[DFT (r2SCAN)] Zn₃BeS₄ in I-42m, (102)-oriented surface: surface energy = 0.57 J/m²
[r2SCAN+rVV10] Na₃SbO in Cm, (010)-oriented surface: surface energy = 0.51 J/m²
[r2SCAN+U] CuMg₄O₅ in P2₁/m, (010)-oriented surface: surface energy = 1.10 J/m²
[r2SCAN+rVV10] SnNb₇S₁₆ in Pmma, (100)-oriented surface: surface energy = 0.18 J/m²
[DFT (r2SCAN)] orthorhombic ZnSnN2 in Pna21, (120) surface: surface energy = 1.58 J/m²
[DFT (r2SCAN)] NaHf6TaC6Bi2 in P-3m1, (0001) surface: surface energy = 0.15 J/m²
[DFT (r2SCAN)] NbP in P6₃/mmc, (10-11)-oriented surface: surface energy = 2.07 J/m²
[r2SCAN+rVV10] LiSr₃AlSb₂Se₂ in P2/m, (10-1)-oriented surface: surface energy = 0.62 J/m²
[DFT (r2SCAN)] FeRh₂Zn in P4/mmm, (001)-oriented surface: surface energy = 2.03 J/m²
[DFT (r2SCAN)] ErOF in Pnma, (301)-oriented surface: surface energy = 1.07 J/m²
[r2SCAN+rVV10] Rb₅SnO₃ in C2/m, (001)-oriented surface: surface energy = 0.13 J/m²
[DFT (r2SCAN)] ScZrOs₂ in Fm-3m, (311)-oriented surface: surface energy = 2.49 J/m²